Calculated properties

Q: What does r2SCAN+rVV10 give for the reaction Si2Cl6(g) → Si2Cl5* + Cl* (dissociative adsorption) at two bonded surface atoms (bare Ge and bare Ge) on Ge(110) surface with its remaining dangling bonds terminated by H (1.36 nm² cell) (remark: not checked against measurements)?
A: The E_ads of the unreacted molecule (negative = bound) is -0.45 eV and the reaction energy relative to the separated reactants is -1.45 eV.